HSE06 gives Ta₆CoC₃S₆ (C2/m, no. 12) a DOS within ~0.4 eV of EF of 0.189 states/eV per atom, a spin polarization P close to the Fermi level of -0.42 % and a maximum local spin moment of 1.680 Bohr magnetons.

r2SCAN gives C₁₀H₈Cl₂CuI₂N₂ (P1̄, no. 2) a calculated electronic band gap of 1.2 eV.

rVV10 gives SnMo₂Se₈ (P3̄m1, no. 164) an elastic stiffness coefficient c33 of 30.82 GPa, an elastic stiffness coefficient c44 of 8.68 GPa and a Poisson's ratio νH in the Hill approximation of 0.422.

PBEsol predicts that Fr₃RbAg₄ (Pmmm, no. 47) (remark: without LO-TO splitting) has an ω_max(Γ) of 72 cm-1.